Simulation summary

We ran DFT-r2SCAN on the W-H pair (W on Ru's site and interstitial H) in Ru (space group P63/mmc) (96-site supercell) and found that its W–H interatomic distance (most energetically favourable geometry identified) is 3.32 Å.
When the reaction cyclo[C(CH3)(NCH3)N(CH3)SiH]* → SiHN(C(CH3)(NCH3))(CH3)* on Ni/Si-terminated NiSi(010) (axes b < a < c) is calculated with harmonic transition-state theory on RPBE//rev-vdW-DF2, the 200 °C forward rate constant, log10(k/s⁻¹) is 11.7, the 300 °C forward rate constant, log10(k/s⁻¹) is 11.9, the 400 °C forward rate constant, log10(k/s⁻¹) is 12.0 and the common logarithm of the rate constant of the back reaction in s⁻¹ at 300 °C is 8.2.
We ran HISS on P on the O site (PO) in beta-Ga2O3 (space group C2/m) (on the O site with 3 Ga neighbours at a mean 1.91 Å, net spin 1 μB at charge 0 and 0 μB at charge -1) (remark: one charge is never the lowest (negative U); such values missed their lab check) and found that its FWHM at 0 K of the luminescence from electron capture by a centre of charge 0 is 0.51 eV.
When a Zn atom (in C2H5Zn; bonded to C, and to 2 N of the surface) of reacted ZnEt2 (split into C2H5Zn (on N) and C2H5 (on Si)) on bare β-Si3N4 (10-10) surface (coverage 0.76 per nm²) is calculated with r2SCAN ΔSCF on r2SCAN+rVV10 geometries (remark: its lab check passed, but had no case like this; its calibration, in a metal, may not carry over; other products may be lower), the Zn 2p3/2 core ionization energy (relative to the vacuum level of the surface with no adsorbate, calibrated using one experimental peak) is 1027.14 eV.
We ran PBE0-D3(BJ) on r2SCAN+rVV10 geometries on the reaction Si-O + H2 → Si-H + H-O of one molecule with one Si-O bond in borosilicate glass with four B to 15 Si (modelled as Si30B8O72) (at one 1.62 Å bond picked for a low transition state, with the attacked Si bonded to 4 O, and the leaving O to 1 B and 1 Si at an angle of 136° to the bond) (remark: the glass is a bond-switching model) and found that its calculated zone-centre energy gap of the cell prior to the molecule's arrival is 8.24 eV, its calculated cell bandgap at the Γ point with the molecule adjacent, prior to reaction is 8.30 eV, its calculated E_g(Γ) at the transition state is 7.44 eV and its calculated zone-center band gap of the reacted supercell is 8.33 eV.
We ran BEEF-vdW on rev-vdW-DF2 geometries on an ordered monolayer of the phosphonic acid C11H23O3P (R-PO(OH)2 → RPO3H* + H*, R = undec-10-enyl, H* on a surface anion) on bare GaN(10-10) (4.06 molecules per nm², 2 per cell) (remark: not checked against measurements; protons moved, so the layer isn't quite the equation's product) and found that its per-molecule reaction energy ΔE_r (from the uncoated surface and gaseous reactant, ΔE_r < 0 favorable) is -4.61 eV.
When an O atom (bonded to 4 In; 3.96 Å from the defect) at an O vacancy holding two H (charge 0; as two H on metals; the missing O was bonded to 4 In; nearest metals In at 2.1 Å, In at 2.2 Å, In at 2.4 Å, In at 2.9 Å and In at 3.9 Å) in In2O3 in the amorphous phase is calculated with DFT-r2SCAN (remark: such values missed their lab check; a learned potential made the glass), the ¹⁷O quadrupolar coupling constant C_Q is 2.19 MHz and the electric-field-gradient (EFG) asymmetry η is 0.70.
When antipolar orthorhombic Pbca ZrO2 (clamped to the polar phase's (101) plane at +3% biaxial strain, in its own lowest orientation) is calculated with DFT-PBEsol (remark: not checked against measurements), the relative energy with respect to the ferroelectric Pca2_1 film is -4.8 meV per formula unit.
We ran B3LYP-D4/C-PCM on the third intermediate in the aqueous cleavage of the Si-O bond of Si(OH)F2-OSiH3 (a cluster model of SiO2) by acid hydrolysis with H3O⁺ (4 further explicit waters, etchant at 1 mol/L, associative path; at this point: adduct) and found that its distance between the central Si and the leaving O is 1.870 Å.
We ran r2SCAN ΔSCF on r2SCAN+rVV10 geometries on an N atom (bonded to H, C and N) of intact adsorbed benzotriazole on bare Co(0001) surface (coverage 1.19 per nm²) (remark: not checked against measurements) and found that its core-level N 1s binding-energy shift (relative to N bonded to H, C and N in gaseous benzotriazole, after adding the adsorbate-free surface's work function) is -1.49 eV, its initial-state part of the N 1s shift (relative to N bonded to H, C and N in gaseous benzotriazole, after adding the adsorbate-free surface's work function) is 1.45 eV and its final-state (screening) part of the N 1s shift (relative to N bonded to H, C and N in gaseous benzotriazole, after adding the adsorbate-free surface's work function) is -2.94 eV.
We ran DD-PBE0 on HSE06 geometries on an Al–Al defect pair (AlSi–AlSi) in sinoite (Si2N2O) (charge 0, spin 1, about C1 symmetry, nucleus: Al with 1 O at 1.68 Å and 3 N at 1.79 to 1.89 Å, part of the defect, 1.86 Å from the atom with the most spin) (remark: the isotropic part lacks core polarization) and found that its ²⁷Al isotropic hyperfine coupling constant is -25.7 MHz and its b(²⁷Al) = (A_∥ − A_iso)/2 is -0.41 MHz.
When the band of the Si-O stretch of OH bonded to Si (mixed with the motion of the slab's own bonds; bend of OH bonded to Si; 6 modes per cell) at the reacting site after the step O-SiMe3* + WF6 → O-WF5* + SiMe3F (earlier: SiMe3(NMe2) binds at O-H and loses NMe2 as HNMe2) on α-cristobalite SiO2(101) with 4.9 single silanols per nm² (1.6 nm² cell) is calculated with rev-vdW-DF2 (remark: the product may have lower forms), the mean length of the bonds involved in the stretch is 1.634 Å.
We ran DFT-HSE06 on Ta at an interstitial site (Ta_{i}) in Ge4SeS3 (space group P-1) (an ordered alloy) (remark: a lower state may be missing; spin-orbit coupling matters here, and is left out; less sure for a partly filled d or f shell; a charge may not be stable; an unsure finite-size correction; this method missed its lab check) and found that its charge-state transition level (5+/4+) referenced to the VBM is 0.03 eV and its charge-state transition level (5+/4+) under the CBM is 1.61 eV.
We ran DFT (LDA) on an antiparallel heterostructure with CdI2-type ZnCl2 as the upper layer and HfS2 as the lower layer, AbC BaC stacked (sites lettered from the bottom, anions in capitals, strained to a common lattice) (remark: not checked against measurements) and found that its energy difference relative to the AbC AcB stacking configuration is 11.69 meV per unit cell, its vertical separation between the closest atomic planes of neighboring layers is 2.988 Å, its potential step (top vacuum minus bottom vacuum) is 64.9 mV, its interlayer shear frequency ω_S in the rigid-layer model is 13.2 cm⁻¹ and its wavenumber of the rigid-layer breathing mode is 33.8 cm⁻¹.
We ran HSE06 on r2SCAN geometries on P-4m2 GaAlAs2 with 6.8×10²⁰ Si atoms/cm³ occupying 6.25% of the Ga positions (ordered alloy, periodic array of neutral dopants, at the undoped r2SCAN lattice, no spin-orbit coupling) (remark: not checked against measurements; the sampled k-points may miss some valleys) and found that its E_F − E_C is 0.416 eV.
When a H–Al defect pair (H_{i}–Al_{Sc}) in cubic Sc2O3 (space group Ia-3) (charge +1, C1 symmetry, local vibrational mode: the highest of 3, mainly a stretch of O-H) is calculated with DFT-r2SCAN (remark: rough, as the stretch pulls hard on its neighbours), the wave number within the harmonic approximation is 3217 cm⁻¹, the harmonic vibrational frequency of the deuterated defect (H → D) is 2344 cm⁻¹ and the harmonic vibrational frequency with ¹⁸O substituted for ¹⁶O at an O site 0.99 Å from the defect H atom is 3207 cm⁻¹.
We ran DFT-r2SCAN on an O3≡Si• dangling bond near the SiO2/Si(110) interface (4.3 Å into the amorphous SiO2 from interface 2, total charge 0, reaction: Si-H + HF → Si-F + H2) (remark: one path at one site in one model; the reactants have a lower arrangement; only H's modes are counted; not checked against measurements) and found that its ZPE correction to E_a,fwd with ordinary hydrogen (protium) is -0.128 eV, its ZPE correction to E_a,fwd with D in place of H is -0.091 eV, its zero-point vibrational energy correction to the reverse activation barrier, ordinary hydrogen (¹H) is 0.037 eV, its ΔZPE of the reverse barrier with deuterium is 0.026 eV, its reaction ZPE change, products minus reactants, with ¹H is -0.166 eV and its ZPE correction to the reaction energy (D) is -0.117 eV.
We ran r2SCAN+rVV10 on a Pca2_1 Hf0.5Zr0.5O2 (001) slab in vacuum (6 cation layers) (polar axis c, Hf and Zr in alternate planes, 1×2 cell, with 2 × (OH⁻ added on the positive face and H⁺ added on the negative face), doped with 1 Y for Hf and 1 interstitial H per 53 Å² cell, dopants in the middle layers) (remark: not checked against measurements; sensitive to the arrangement of H; the k-mesh can miss a band edge) and found that its ionisation potential at the positive polar surface is 7.07 eV, its ionization potential (IP) of the negative polar face is 5.90 eV, its electron affinity of the positive polar surface is 3.17 eV, its EA (negative polar face) is 2.00 eV and its calculated electronic band gap (counting any surface states) is 3.90 eV.
We ran ωB97X-D3(BJ) on the transition state of the gas-phase insertion SiCl4 + GeH2 → GeH2ClSiCl3 (singlet path) and found that its imaginary frequency magnitude is 154 cm⁻¹ and its Hirshfeld group charge Q of the atoms originating from the first reactant is -0.01 e.
When an N atom (bonded to C and Mo; one of 2 alike) of intact adsorbed Mo(NtBu)2(NMe2)2 on hydroxyl-covered monoclinic HfO2(-111) with OH densities of 2.3 nm⁻² (terminal) and 2.3 nm⁻² (bridging) (coverage 0.57 per nm²) is calculated with HSE06 ΔSCF on r2SCAN+rVV10 geometries (remark: not checked against measurements), the core-level N 1s binding-energy shift (relative to N bonded to C and Mo in gaseous Mo(NtBu)2(NMe2)2) is 0.00 eV.
When vacancy-assisted Ca migration in Ag (space group Fm-3m) (on Ag's site, paired with a vacancy of Ag) is calculated with PBEsol on r2SCAN geometries (remark: not checked against measurements), the E_m (3D) is 0.66 eV, the highest saddle-point energy for solute jumps, relative to the most stable solute–vacancy pair is 0.23 eV and the E_b(solute–vacancy), with E_b > 0 for attraction is 0.17 eV.
When a shorted capacitor of wurtzite Al0.67Sc0.33N (0001) on Pt(111) and under Nb-ended NbN(111) (8 cation planes thick, ordered alloy with zigzag chains of the rarer cation, fcc Pt and rock-salt NbN strained to fit the film, abrupt single-domain model, at the top electrode) is calculated with LDA on r2SCAN+rVV10 geometries (remark: the same calculation in r2SCAN+rVV10 missed its lab check; the top electrode is strained by up to 5.0%; a band edge is near the Fermi level in r2SCAN+rVV10, so carriers may spill into the film; includes any change in the interface's bonding), the switching-induced shift of the electron injection barrier (P away from minus toward the electrode) is 0.95 eV.
We ran ωB97M-V/SMD//B3LYP-D4 on the first intermediate in the aqueous cleavage of the Ge-O bond of Ge(OH)3-OSiH3 (a cluster model of SiGe's oxide) by H3PO4 (2 further explicit waters, etchant at 1 mol/L, associative path; at this point: adduct) and found that its Ge(central)–O(leaving) Wiberg index is 0.62, its IAO partial charge of the central Ge is 1.74 e and its IAO charge on the leaving O is -1.01 e.
We ran r2SCAN+rVV10 on the etch step (*Ge)GeCl3 + Cl2(g) → *GeCl + GeCl4(g) (Cl2 breaking the last Ge-Ge back bond; once the site has reacted with 2 Cl2) on (2×1) Si0.5Ge0.5(100) with one chlorine atom chemisorbed on each atom of the surface dimers (at the Ge that starts bonded to Cl at 2.17, Cl at 2.17, Cl at 2.19 and Ge at 2.57 Å, whose 2.57 Å bond breaks, 1.22 nm² cell) (remark: includes the strain of a crowded layer; its k-points omit Γ, so the gap may be too wide; one random arrangement of the alloy) and found that its highest occupied level of the slab relative to the vacuum level before reaction is -6.57 eV and its lowest unoccupied level of the slab relative to the vacuum level before reaction is -5.01 eV.
We ran harmonic transition-state theory on RPBE//rev-vdW-DF2 on the reaction Al(N(CH3)2)3* → Al(N(CH3)2)2* + N(CH3)2* on Al-terminated RuAl(100) precovered with 3.1 N(CH3)2 per nm² (1.61 nm² cell) (remark: the layer rearranges into a higher form than its reference, and a lower one may exist; the search may have missed a lower arrangement of the layer; may be too fast, as any rise to the separated fragments isn't counted; the reactant is unbound in this method, so this means little) and found that its 200 °C forward rate constant, log10(k/s⁻¹) is 5.1, its 300 °C forward rate constant, log10(k/s⁻¹) is 6.5 and its 400 °C forward rate constant, log10(k/s⁻¹) is 7.5.
When C on the La site (CLa) in hexagonal La2O3 (space group P-3m1) (net spin 1 μB at charge -2 and 2 μB at charge -3, in a metastable form at charge -2) is calculated with DD-r2SCAN (remark: one charge is never the lowest (negative U); the same atoms are lower as another defect), the mass-weighted lattice relaxation ΔQ between the -2 and -3 charge states is 5.00 amu^½ Å and the largest atom displacement on changing charge state, -2/-3 is 0.67 Å.
We ran PBE0-D3(BJ)/SMD//B3LYP-D4 on the cleavage of the Si–N bond of the silicon nitride cluster model Si(NH2)2(OH)-NHSiH3 by HF in aqueous solution (6 further explicit waters, etchant at 1 mol/L, associative path) (remark: this method missed its lab check) and found that its Gibbs free energy of TS7 relative to separated reactants (Si–N cleavage, 25 °C) is -17.7 kJ/mol and its ΔG of the product complex vs. separated reactants (25 °C) is -62.9 kJ/mol.
We ran RPBE//rev-vdW-DF2 on CO2 on Ir(100) (remark: the same calculation in rev-vdW-DF2 missed its lab check) and found that its adsorption energy E_ads (negative = bound) is 0.64 eV and its formation energy referenced to gas-phase H2O, CH4 and H2 is 2.65 eV.
We ran r2SCAN with half a core hole on an O atom (neighbours Zn at 1.95 Å (which has 4 O), Zn at 1.96 Å (4 O), Zn at 1.96 Å (4 O), Zn at 1.99 Å (4 O)) in a-InZnO (In:Zn = 1:5) (defect-free, quenched sample 1, rearranged to a lower form, 1 eV broadening, energy scale calibrated to ZnO's measured peak) (remark: not checked against measurements; a learned potential made the glass) and found that its oxygen K-edge photoabsorption cross section at peak 1 of 2 is 1.25 Mb and its O K-edge absorption cross section at the 2nd of 2 peaks is 0.59 Mb.
When the elementary step CH3OH* → CH2OH* + H* on EtCp-covered Mo(110) (2.3 EtCp nm⁻²) (1.75 nm² cell) is calculated with rev-vdW-DF2, the carbon-hydrogen distance in the activated complex (bond being broken) is 1.45 Å, the TS imaginary mode frequency with a frozen slab (absolute value) is 1080 cm⁻¹, the net charge on the adsorbate at the saddle point (Bader partitioning) is -0.45 e and the zero-point energy contribution to the forward activation barrier is -0.18 eV.
We ran DD-RSH-CAM on N on the Sb site (NSb) in Al8SbAs7 (space group F-43m) (an ordered alloy) and found that its d_NN(N–Al) at q = 0 is 2.01 Å and its magnitude of the N displacement from its lattice site for defect charge 0 is 0.00 Å.
We ran DFT-HSE06 on hydrogen interstitial (H_i) in a-InGaZnO4 quenched at a rate of 3 K/ps (mean over 4 sites with 1 In + 2 Zn around the hydroxyl's O) (remark: a learned potential made the glass; not checked against measurements) and found that its lowest single-hop barrier for proton transfer to another O, charge +1 is 0.71 eV.